crystal; system; theory; remark; result
aluminum at the [1-10] tilt Σ11 (113) symmetric coincidence-site-lattice grain boundary in FCC Ir; one segregated atom for every 0.86 nm² of boundary; RPBE; only its sign in r2SCAN was checked against measurements; Rice-Wang embrittlement energy per solute atom, signed negative for embrittlers and positive for cohesion enhancers, solute not redistributed after cleavage -0.18 eV
Ti substituting for Cu at the Σ5 (310)[001] symmetric tilt grain boundary in θ-CuAl2; one segregated atom for every 0.91 nm² of boundary; r²SCAN; "not checked against measurements; a lower, rearranged form isn't counted"; "Rice-Wang strengthening energy per solute atom (positive = strengthening, negative = embrittling), solute in its most stable site on either fracture surface -0.27 eV; Δ(2γ_int), solute at its most stable site on either fracture surface -0.05 J/m^2; surface binding energy of the solute with respect to a substitutional site in bulk CuAl2, most stable site on either fracture surface, negative for binding -0.74 eV"
Si on the Al site at the coincidence interface between RuAl(110) and Ta-terminated TaN(0001) in the WC structure; one impurity atom per 1.51 nm², near-coincidence match of 6:10 surface cells, in-plane rotation 24.7°, misfit accommodated by straining TaN 1.6% and -0.5%; RPBE; "the same calculation in r2SCAN missed its lab check; an idealized interface, with no sites tried inside the TaN; the conductor would break within itself first"; Rice-Wang embrittlement energy per solute atom, signed negative for embrittlers and positive for cohesion enhancers, solute ending up on the TaN fracture surface 2.95 eV
chlorine impurity at the CSL Σ7 (21-30)[0001] symmetric tilt boundary in close-packed hexagonal ruthenium; one segregated atom for every 0.61 nm² of boundary; RPBE; "only its sign in r2SCAN was checked against measurements; the host has moments that may be an artifact"; Rice-Wang strengthening energy per solute atom (positive = strengthening, negative = embrittling), solute in its most stable site on either fracture surface -4.49 eV
P at the Rh Σ3 (112)[1-10] symmetric tilt GB (fcc); one segregated atom for every 0.71 nm² of boundary; GGA-PBEsol; only its sign in r2SCAN was checked against measurements; Rice-Wang embrittlement energy per solute atom, signed negative for embrittlers and positive for cohesion enhancers, solute not redistributed after cleavage -1.14 eV
C substituting for Si at the coincidence interface of tetragonal WSi2(110) with Si-terminated 3C-SiC(111); one impurity atom per 0.71 nm², near-coincidence match of 4:9 surface cells, in-plane rotation 0.2°, misfit accommodated by straining SiC -1.7% and -2.5%; r²SCAN; "this method missed its lab check; an idealized interface, with no sites tried inside the SiC; a lower, rearranged form isn't counted; may not be fully relaxed; includes a transfer of charge that parted faces wouldn't have"; "Rice-Wang embrittlement energy per solute atom, signed negative for embrittlers and positive for cohesion enhancers, solute ending up on the SiC fracture surface 0.05 eV; change in interfacial work of separation ΔW_sep per area, solute on the SiC side after fracture 0.01 J/m^2"
N interstitial at the (112)[1-10] symmetric tilt GB in C11b WSi2; one segregated atom for every 0.82 nm² of boundary; GGA-PBEsol; not checked against measurements; Rice-Wang strengthening energy per solute atom (positive = strengthening, negative = embrittling), solute in its most stable site on either fracture surface -1.93 eV
C in an interstitial site at the commensurate WSi2(110)/TiN(111) interface, WSi2 in its tetragonal form and TiN with Ti termination; one impurity atom per 0.71 nm², near-coincidence match of 4:9 surface cells, in-plane rotation 0.2°, misfit accommodated by straining TiN 1.2% and 0.4%; RPBE; "the same calculation in r2SCAN missed its lab check; an idealized interface, with no sites tried inside the TiN; the conductor would break within itself first"; Rice-Wang embrittlement energy per solute atom, signed negative for embrittlers and positive for cohesion enhancers, solute ending up on the TiN fracture surface -1.04 eV
S on Si sites at the (211) twin boundary in C11b MoSi2; one segregated atom for every 0.85 nm² of boundary; r²SCAN; not checked against measurements; "Rice-Wang strengthening energy per solute atom (positive = strengthening, negative = embrittling), solute in its most stable site on either fracture surface -1.71 eV; Δ(2γ_int), solute at its most stable site on either fracture surface -0.32 J/m^2; surface binding energy of the solute with respect to a substitutional site in bulk MoSi2, most stable site on either fracture surface, negative for binding -2.91 eV"
interstitial O at the coincidence interface of B20 CoSi(001) with Ru(0001); one solute atom per 0.96 nm², with Ru strained 2.5% and -1.4% to fit a 5:15 surface-cell match at 11.6° rotation; GGA-PBEsol; "the same calculation in r2SCAN missed its lab check; an idealized interface, with no sites tried inside the Ru; the interface was relaxed in a higher electronic state; the conductor would break within itself first"; Rice-Wang embrittlement energy per solute atom, signed negative for embrittlers and positive for cohesion enhancers, solute ending up on the CoSi fracture surface -2.17 eV
F at the Σ13 (431)[-111] symmetric tilt grain boundary in bcc Mo; one segregated atom for every 1.01 nm² of boundary; GGA-PBEsol; only its sign in r2SCAN was checked against measurements; Rice-Wang strengthening energy per solute atom (positive = strengthening, negative = embrittling), solute in its most stable site on either fracture surface -3.63 eV
interstitial oxygen at the commensurate interface between Al3Sc(111) and the nitrogen-terminated TiN(111) surface; one impurity atom per 0.87 nm², near-coincidence match of 1:4 surface cells, in-plane rotation 0°, misfit accommodated by straining TiN -3.4% and -3.4%; GGA-PBEsol; "the same calculation in r2SCAN missed its lab check; an idealized interface, with no sites tried inside the TiN; the fracture surfaces are metastable; the conductor would break within itself first"; Rice-Wang embrittlement energy per solute atom, signed negative for embrittlers and positive for cohesion enhancers, solute ending up on the TiN fracture surface 3.89 eV